With r²SCAN+rVV10, we obtain for an antiparallel bilayer of PtS2 on H-MoTe2 in AbA CbA stacking (site letters run upward, cations lowercase and anions uppercase, layers constrained to equal in-plane lattice constants) (remark: not checked against measurements) an energy relative to AbA BaC stacking of 13.22 meV per unit cell, a vdW gap d_vdW (atomic plane to atomic plane) of 3.240 Å, an electrostatic potential difference (vacuum above minus vacuum below) of -310.7 mV, a rigid-layer shear mode frequency of 15.1 cm^-1, an ω_LBM (rigid layers) of 23.6 cm^-1 and an interlayer charge transfer (electrons moved from the lower to the upper layer) of 9.65 ×10¹² cm⁻².

Calculations on an antiparallel bilayer of CdI2-type ZnCl2 on H-MoTe2 midway between AbA BaC and AbA CbA stacking (site letters run upward, cations lowercase and anions uppercase, layers constrained to equal in-plane lattice constants) with rev-vdW-DF2 (remark: not checked against measurements; sensitive to the choice of valence shells) yield an energy relative to AbA BaC stacking of 13.56 meV per unit cell and a vdW gap d_vdW (atomic plane to atomic plane) of 3.472 Å.